Computed values

| Formula | Space group | System | Functional | Remark | Result |
|---|---|---|---|---|---|
| Si | Fd-3m | C on Si's site at the perfect screw dislocation, Burgers vector 1/2⟨110⟩, line along ⟨110⟩, core structure: glide set, reconstructed with a double period, one defect per 15.4 Å of line | r2SCAN meta-GGA | this method missed its lab check | binding energy to the dislocation in charge state 0 (positive = attractive) 0.28 eV |
| bare Mo(110) | - | ordered monolayer of the phosphonic acid C12H27O3P (R-PO(OH)2 → RPO3* + H2, R = dodecyl), 4.77 molecules per nm², 1 per cell | optB88-vdW on rev-vdW-DF2 geometries | not checked against measurements; noisy by about 0.05 eV | φ (uncoated substrate) 4.85 eV |
| gaseous CrO2Br | - | name: bromodioxochromium | PBE0-D3(BJ)//ωB97X-D3(BJ) | not checked against measurements | vertical electron affinity 3.17 eV; adiabatic electron affinity (EA_a) 3.57 eV; VDE (anion) 3.91 eV |
| reaction Ru(C6H6)(chd)* → Ru(C6H6)* + chd* on Al-terminated RuAl(100) | - | chd: 1,3-cyclohexadiene | harmonic transition-state theory on optB88-vdW//rev-vdW-DF2 | the same calculation in rev-vdW-DF2 missed its lab check on barriers; a lower path, on which other bonds change too, may exist; a much lower path may exist; no saddle, and the path may rise further | log10 k<sub>fwd</sub> (s⁻¹) at 200 °C -19.0; log10 k<sub>fwd</sub> (s⁻¹) at 300 °C -13.5; log10 k<sub>fwd</sub> (s⁻¹) at 400 °C -9.7; log10 of the reverse rate constant in s⁻¹ at 300 °C, per site at unit coverages -37.8; log10 of the reactive sticking coefficient at 300 °C -24.7 |
| Ca-substituted polar orthorhombic ZrO<sub>2</sub> with Ca on 3.12% of cation sites and 1.56% of the O sites vacant to compensate it | - | (001) thin film, +1% epitaxial strain, one Zr<sub>31</sub>CaO<sub>63</sub> SQS supercell, lowest unconstrained path found for ferroelectric switching of 32 f.u. | DFT (PBEsol) | not checked against measurements | transition-state energy for polarization switching, relative to the initial polar state 19.2 meV per formula unit |
| the first intermediate in the aqueous cleavage of the B-O bond of BF2-OSi(OH)3 (a cluster model of borosilicate glass) by water | - | 3 further explicit waters, in pure water, associative path; at this point: adduct | B3LYP-D4/C-PCM | - | interatomic distance r(B-O) for the bond to the departing group 1.426 Å |
| Ru substituting for one Si atom in the outermost atomic layer of Si-terminated NiSi<sub>2</sub>(111) | - | off-site relaxation of Ru | r²SCAN+rVV10 on rescaled rev-vdW-DF2 geometries | the same calculation in rev-vdW-DF2 missed its lab check on pure metals | E<sub>f</sub>(Ru_Si) with respect to solid Ru and Si 0.21 eV; energy change on moving the impurity to this site from an equivalent site 4.6 Å below the surface -0.06 eV |
| non-crystalline In-Zn oxide of metal composition In:Zn = 1:5 | - | Zn atom (bonded to 4 O; 2.57 Å from the defect) at interstitial H (charge +1; as a hydroxyl; nearest metals Zn at 2.4 Å, Zn at 2.4 Å, Zn at 2.6 Å, Zn at 2.7 Å and Zn at 2.7 Å) | HSE06 on r²SCAN geometries | such values missed their lab check; a learned potential made the glass | ⁶⁷Zn quadrupole coupling constant (C_Q) -16.4 MHz |
| the aqueous half-reaction [MoO2(H2O)4]²⁺ + H⁺ + e⁻ ⇌ [MoO(OH)(H2O)4]²⁺ | - | - | LC-ωPBE-D3(BJ)/SMD//B3LYP-D4 with no outer waters | the same calculation in ωB97M-V/SMD missed its lab check; the method's mean absolute error on like measurements is 0.44 V | standard electrode potential relative to the standard hydrogen electrode (SHE) 0.78 V |
| α-Al<sub>2</sub>O<sub>3</sub> | R-3c | C at the O position, charge 0, spin 1, about C2 symmetry, nucleus: O with 4 Al at 1.85 to 2.06 Å, 2.6 Å from the atom with the most spin, mean of 2 alike | HSE06 hybrid DFT | - | p-orbital spin population in the atom's PAW sphere 0.044 electrons |
| HfO2 | Pca21 | Li migration by the interstitial mechanism, path: the lowest for long-range travel along one line, charge +1 | DFT (PBEsol) | not checked against measurements | minimum eigenvalue of ΔP<sub>ij</sub> = P<sub>ij</sub>(saddle) − ⟨P<sub>ij</sub>(ground state)⟩, averaged over orientations, P being the elastic dipole tensor (positive for expansion) -6.2 eV; middle eigenvalue of ΔP = P<sub>saddle</sub> − ⟨P<sub>ground</sub> state⟩, with ⟨ ⟩ the average over orientations (positive for lattice expansion) 1.1 eV; largest eigenvalue of ΔP<sub>ij</sub> = P<sub>ij</sub>(saddle) − ⟨P<sub>ij</sub>(ground state)⟩ averaged over orientations (positive for lattice expansion) 5.5 eV |
| heavily N-doped 4H-SiC (P6_3mc) with 2.78% substitution on the Si sublattice (1.3×10²¹ cm⁻³) | - | charge-neutral periodic doping, quasicubic site bonded to 4 carbon atoms, cell fixed to the undoped r2SCAN lattice, dopant site symmetry m, no spin-orbit interaction | HSE06 on r²SCAN geometries | not checked against measurements; another form is close in energy, and other methods may prefer it | total magnetization per dopant atom 1 μ_B; local magnetic moment of N 0.23 μ_B; local magnetic moment on the neighbors of N 0.28 μ_B |
| KNbO<sub>3</sub> crystallized in a perovskite lattice | - | (001) thin film, -1% in-plane biaxial strain, Cm symmetry | HSE06 on r²SCAN+rVV10 geometries | not checked against measurements; functionals give different space groups | calculated bandgap 3.19 eV |
| reaction Ru(cymene)(chd)* + O* → Ru(chd)* + cyclo[C(CH(CH3)2)CH(O)CHC(CH3)CHCH]* on Ru(0001) | - | chd: 1,3-cyclohexadiene, cymene: p-cymene | rev-vdW-DF2 | this method puts whole depositions too far uphill | ΔE<sub>r</sub> (each adsorbed species calculated separately) -1.17 eV |
| 2,2,6,6-tetramethyl-3,5-heptanedione (enol) adsorbed on α-cristobalite SiO2(101) with 2.4 OSiMe3 and 2.4 OH per nm² | - | adsorbed as the whole molecule, 0.61 per square nanometre | rev-vdW-DF2//r²SCAN+rVV10 | not checked against measurements; one of several forms of this termination | adsorption energy, negative when adsorption is favourable -0.72 eV |
| reaction SiC* → C* + Si* on Si-terminated C54-TiSi2(111) | - | - | harmonic transition-state theory on RPBE//rev-vdW-DF2 | the surface itself rearranges | log10 of the reverse rate constant in s⁻¹ at 300 °C, per site at unit coverages 6.7 |
| bare copper(111) | - | reaction Ru(tmm)(CO)3 → Ru(tmm)(CO)2* + CO* (Ru(tmm)(CO)3 = tricarbonyl(trimethylenemethane)ruthenium) at a full inhibitor layer of ethanethiol (bound by EtSH → C2H5S* + ½ H2; 6.1 per nm²), less one molecule per cell,, surface cell area 1.48 nm², p = 10 Pa | transition-state theory on optB88-vdW//r²SCAN+rVV10 | not checked against measurements; a surface atom is drawn up, over an unknown barrier; from a constrained structure, not a true saddle; with estimated vibrations | log10 of the forward rate constant from the adsorbed state (s⁻¹) at 250 °C 0.9 |
| InGaZnO<sub>4</sub> (amorphous, low density, 5.24 g/cm³) | - | Zn atom (bonded to 4 O; 3.96 Å from the defect) at an O vacancy holding one H (charge +1; as H on metal; the missing O was bonded to 2 In and 1 Ga; nearest metals In at 2.0 Å, Ga at 2.0 Å, In at 2.1 Å, Ga at 3.0 Å and In at 3.5 Å) | LAK on r²SCAN geometries | such values missed their lab check; a learned potential made the glass | ⁶⁷Zn quadrupole coupling constant (C_Q) 29.7 MHz |
| three-step Co(acac)2/SiCl<sub>4</sub>/H<sub>2</sub> thermal ALD process for CoSi<sub>2</sub> on Si-terminated CoSi<sub>2</sub>(111) | - | doses: 10 Pa for 2 s then 100 Pa for 10 s then 100 Pa for 10 s, with 5 s purges, acac: acetylacetonate | a mean-field microkinetic model on RPBE//rev-vdW-DF2 (worse than guessing on published processes) | this model missed its lab check; growth from the precursor alone may be false; the model has no sink for the precursor's carbon, so any that stays limits growth; saturation is unsure, as dense layers rebuild the surface; no growth of CoSi2; that may be false, as this functional puts deposition too far uphill | net Co growth per cycle at 100 °C 0.00 atoms/nm²; net Si growth per cycle at 100 °C 0.00 atoms/nm²; net Co growth per cycle at 200 °C 0.00 atoms/nm²; net Si growth per cycle at 200 °C 0.00 atoms/nm²; net Co growth per cycle at 300 °C 0.00 atoms/nm²; net Si growth per cycle at 300 °C 0.00 atoms/nm² |
| ZnCl<sub>2</sub>(100) (δ polymorph) | - | reaction Zn(PMe3)* + 2 Cl* → Zn vacancy + ZnCl2(PMe3)(g) at a top Zn atom (originally bonded to 4 Cl), cell area 1.82 nm² | ωB97M-V//r²SCAN+rVV10 | not checked against measurements | desorption energy of the volatile etch product 2.55 eV |
| a shorted capacitor of tetragonal (P4mm) BaTiO3 (001) between Pd(001) electrodes | - | 16 cation planes thick, ending in TiO2 below and BaO above, fcc Pd strained to fit the film, abrupt single-domain model, polarized toward the top interface | r²SCAN+rVV10 | the same calculation in HSE06 missed its lab check | electron SBH at the interface on the tail side of the polarization vector 0.56 eV; Φ<sub>n</sub> (P pointing toward the interface) 0.73 eV; hole barrier Φ<sub>h</sub> at the interface with negative bound polarization charge 1.67 eV; depth of the valence-band maximum below the electrode Fermi level (P toward the interface) 1.50 eV |
| MoSi2 | I4/mmm | Re on Mo's site | r2SCAN meta-GGA | - | relaxation volume V<sub>rel</sub> calculated with a supercell of 225 lattice sites -1.7 Å³; d<sub>min</sub>(defect–Si) 2.61 Å; Bader charge of the Re defect atom -0.67 e |
| TiN(100) clean surface | - | reaction SiMe3(NMe2) → SiMe3* + NMe2* (dissociative adsorption), surface supercell of 1.16 nm² | r²SCAN+rVV10 | - | ΔZPE of the transition state relative to the separated reactants -0.05 eV; zero-point energy correction to the reaction energy from the separated reactants to the product -0.02 eV |
| gaseous SH(NMe2)⁻ | - | doublet, in loosely held pieces, anion of: (dimethylamido)hydridosulfur | ωB97X-D3(BJ) | - | zero-point energy 2.327 eV |
| H_i near the a-HfO<sub>2</sub>/a-SiO<sub>2</sub> interface | - | depth of 4.0 Å in amorphous SiO<sub>2</sub> from interface 2, 1 O neighbor(s) in charge state +1, 1 Si neighbor(s) in charge state -1 | HSE06 hybrid DFT | one site in one model; shallow levels aren't counted; includes a wider rearrangement of the stack; its depth differs with its charge | equilibrium trap charge state with E<sub>F</sub> at E<sub>v</sub> of a-HfO<sub>2</sub> 1 e; q at E<sub>F</sub> = E<sub>CBM</sub> of amorphous HfO<sub>2</sub> -1 e |
| antimony-doped In<sub>2</sub>O<sub>3</sub> (Ia-3) containing 9.5×10²⁰ cm⁻³ of substitutional Sb_In (3.12% of that sublattice) | - | neutral dopant in a periodic supercell, site coordinated by 6 O, undoped r2SCAN lattice parameters, site symmetry -3, without SOC | LAK on r²SCAN geometries | not checked against measurements; another form is close in energy, and other methods may prefer it; the Fermi level is uncertain | Fermi level position above the CBM 1.650 eV |
| AlCl₃ adsorbed on the bare (100) facet of Ni | - | adsorbed as the whole molecule, 1.04 per square nanometre | vdW-DF2 | the same calculation in r2SCAN+rVV10 missed its lab check; counts from the monomer, though the vapour can be largely dimers; at best metastable, as a reacted form is lower in r2SCAN+rVV10 | adsorption energy, negative when adsorption is favourable -1.37 eV |
| aqueous cleavage of the Si-Si bond of SiH3-SiH3 (a cluster model of silicon) by water (helped by HF) | - | 1 M etchant, +3 explicit H2O, direct reaction, no adduct formed | PBE0-D3(BJ)/SMD//B3LYP-D4 | this method missed its lab check | effective activation Gibbs energy at 25 °C (maximum rise above the lowest preceding minimum, reactants included) 137.6 kJ/mol; log10 k (Eyring, per bond, k in s⁻¹, 25 °C, 1 M etchant) -11.3 |
| parallel bilayer of GaSe-type AlTe on InSe midway between AbbA BccB and AbbA CaaC stacking | - | stacking notation starts at the bottom, capitals mark anions, common in-plane lattice imposed on the layers | optB86b-vdW | not checked against measurements; sensitive to the choice of valence shells | relative stacking energy (AbbA BccB set to zero) 19.83 meV per unit cell; distance from the top atomic plane of the lower layer to the bottom atomic plane of the upper layer 3.364 Å |
| antipolar orthorhombic (Pbca) HfO2 with Sr on 3.12% of the cation sites and compensating vacancies on 1.56% of the O sites | - | stress-free, one quasi-random Hf31SrO63 cell | r²SCAN+rVV10 | not checked against measurements | energy relative to the polar orthorhombic Pca2_1 phase -19.2 meV per formula unit |
| C | Fd-3m | defect pair of B at a substitutional site and a monovacancy, charge 0, spin 1/2, about Cs symmetry, nucleus: C with 4 C at 1.53 to 1.55 Å, 2.43 Å from the atom with the most spin, mean of 2 alike | DD-PBE0 on HSE06 geometries | may be spin-contaminated | isotropic ¹³C hyperfine coupling constant 24.9 MHz; dipolar ¹³C hyperfine coupling constant T (A∥ = a<sub>iso</sub> + 2T) 4.09 MHz; Voronoi spin population of the atom 0.031 electrons |
| bixbyite In<sub>2</sub>O<sub>3</sub> | - | defect pair of an O self-interstitial and an O self-interstitial, charge +1, spin 1/2, about C1 symmetry, nucleus: In with 6 O at 2.09 to 2.23 Å, 2.2 Å from the atom with the most spin | PBEsol on HSE06 geometries | the isotropic part lacks core polarization | A<sub>iso</sub>(¹¹⁵In) -35.8 MHz; axial hyperfine parameter b for indium-115 (with A∥ = a + 2b) -0.96 MHz |